Calculated properties

reaction Cu(cod)* → Cu(cyclo[CCH2CH2CHCHCH2CH2CH])* + H* on Al/Cu-terminated θ-CuAl2(101), cod: 1,5-cyclooctadiene; rev-vdW-DF2 (remark: this method puts whole depositions too far uphill); reaction energy (each species adsorbed separately) 0.07 eV
amorphous In-Ga oxide (In:Ga = 1:2), O atom (bonded to 1 In and 2 Ga; 2.32 Å from the defect) at interstitial H (charge -1; as a hydroxyl; nearest metals Ga at 2.4 Å, Ga at 2.6 Å, In at 2.6 Å, Ga at 2.7 Å and In at 3.0 Å); r2SCAN (remark: not checked against measurements; a learned potential made the glass; metals trap two of the electrons, and in HSE06 such forms are almost never as stable as charge +1; without the cell's charged background, about 0.2 eV higher per unit of positive charge; with the core hole its sign may differ); initial-state O 1s binding-energy shift (relative to its element's mean in the defect-free film) -0.24 eV; initial-state O 1s binding-energy shift (relative to the same atom without the defect) -0.19 eV